Computed values

1. TiC-gated stack of 1.8-nm-thick HfO<sub>2</sub> on 0.7-nm-thick SiO<sub>2</sub> whose oxygen plane lacks 3 of its atoms, whose contact plane lacks 4 and whose second plane hosts 3 N and 1 O: drift-diffusion with the PBEsol/HSE06 barrier threshold voltage (Vt) -0.197 V, channel charge Q<sub>ch</sub>/q 14.5 10¹²/cm²
2. TiN electrode on the HfO<sub>2</sub>/SiO<sub>2</sub> bilayer (2.4 nm/0.5 nm) with 1 aluminum and 2 zirconium atoms at the cap plane, 3 O-plane and 4 contact-plane sites unoccupied, and 3 oxygen atom(s) at the second plane: VASP (PBE) threshold voltage (Vt) -0.343 V, log10(J<sub>G</sub>) -2.43 A/cm², channel charge Q<sub>ch</sub>/q 18.3 10¹²/cm², effective work function 3.86 eV
3. HfN/HfO<sub>2</sub>(2.1 nm)/SiO<sub>2</sub>(0.5 nm) MOS structure whose oxygen and contact planes respectively contain 3 N and 4 Mo: our DFT code (r²SCAN) threshold voltage (Vt) 0.240 V, log10(J<sub>G</sub>) -3.79 A/cm², effective work function 4.44 eV
4. WC-gated HfO<sub>2</sub>/SiO<sub>2</sub> (2.8 nm/0.4 nm) dielectric stack: drift-diffusion with the PBEsol/HSE06 barrier threshold voltage (Vt) -0.0316 V